Simulation summary

We ran HSE06+D3(BJ) on a sheet of IrPt2S6 (space group C2/m) (2 layers) and found that its work function φ is 6.6 eV.